With r²SCAN, we obtain for Au<sub>9</sub>CuNi<sub>2</sub> (space group No. 65) (on the lattice of Au9CuAg2) an average nearest-neighbor distance ⟨d<sub>NN</sub>⟩ of 2.744 Å and an average distance from the Ni site to its 12 nearest neighbors of 2.768 Å. Calculations on Nb2Os3Sn2 (space group R3m) (-3% uniaxial strain along [0001], other dimensions held) with r²SCAN yield an average nearest-neighbor distance ⟨d<sub>NN</sub>⟩ of 2.635 Å, a d<sub>min</sub>(Sn–first shell) of 2.609 Å and a maximum first-shell bond length around tin of 3.301 Å.